Calculated properties

crystal, symmetry, system, functional, result
ScZr4Zn5, P4/mmm, -, vdW-DF-cx, N(E) within ~0.4 eV of EF 0.685 states/eV per atom
Rh6PtGa, C2/m, "neutral Ga-on-Pt antisite, 32-atom cell", vdW-DF3-opt2, N(E) within ~0.4 eV of EF 1.164 states/eV per atom
Zr4CoP, P4/mcc, -, PBEsol, N(E) within ~0.4 eV of EF 0.983 states/eV per atom
YZrMo4, F-43m, -, HSE06, N(E) within ~0.4 eV of EF 0.740 states/eV per atom
Sr6AgCu, P-31c, "Pt_Ag, sublattice concentration 1/4", HSEsol, N(E) within ~0.4 eV of EF 0.727 states/eV per atom
MgScPt, P31m, "Pd_Pt (next to 6 Mg and 3 Sc), sublattice concentration 1/18", LDA, N(E) within ~0.4 eV of EF 0.791 states/eV per atom
ordered Cu3In0.5Ga0.5, P-6m2, "neutral Ga_Cu (site 2 of 2), 24-atom supercell", BEEF-vdW, N(E) within ~0.4 eV of EF 0.298 states/eV per atom
VSi2, P3_212, -, r²SCAN, N(E) within ~0.4 eV of EF 0.441 states/eV per atom
IrCo2Pt, P4/nmm, "Cu substituting for Pt, 1 in 8", PBEsol, N(E) within ~0.4 eV of EF 1.410 states/eV per atom; electron spin polarization in an energy window around EF -12.34 %; total spin magnetic moment of the cell 25.69 Bohr magnetons; largest local spin magnetic moment μ_spin 1.711 Bohr magnetons
PbO2, Pnma, "Nb_Pb, 25% Nb substitution", WC, N(E) within ~0.4 eV of EF 0.168 states/eV per atom
SnPtSe4, P-3m1, "I_Se (site 4 of 4), sublattice concentration 1/24", r2SCAN+D3(BJ), N(E) within ~0.4 eV of EF 0.183 states/eV per atom
Ir2RhGa4, I4/mmm, "Ru substituting for Rh, 1 in 4", r²SCAN, N(E) within ~0.4 eV of EF 0.386 states/eV per atom